r2SCAN gives Na3SbO4 (P2/c) an energy of formation of -1.8 eV/atom. When Na3SbO4 (phase not stated) is measured, the formation enthalpy is -346.4 kcal/mol.
r2SCAN gives a (1 0 0)-oriented cubic spinel Cd₂GeO₄ surface a surface energy of 0.9 J/m2.
r2SCAN predicts that Ti₂Si₂O₇ (No. 12) has a bulk modulus of 175 GPa, a shear modulus of 75 GPa and a Young's modulus of 197 GPa.
r²SCAN+rVV10 gives a (1 0 0)-oriented Cd₂Pb₂Sb₃P surface (No. 5) a surface energy of 0.4 J/m2.
r2SCAN predicts that a (1 1 2)-oriented Ir₄ZnAl₃ surface (No. 47) has a work function of 5.1 eV.
r2SCAN predicts that Cu₂SiSe₃ (No. 9) has a shear modulus of 32 GPa and a Young's modulus of 83 GPa.
r2SCAN predicts that ordered TiGe₀.₁₂₅Si₀.₈₇₅ (No. 2) has a net moment of 0.0 μB/atom.
r²SCAN+DMFT at 600 K with a fixed double counting, paramagnetic predicts that Sc₅ZrCo₄ (No. 123) has a paramagnet's gap by DMFT of 0.0 eV, a mass enhancement by DMFT of 1.20, an electronic heat capacity coefficient γ by DMFT, per formula unit of 27.3 mJ/(mol K²), a largest instantaneous local moment along one axis by DMFT of 1.39 μB and a paramagnet's largest lasting local moment along one axis by DMFT of 0.30 μB.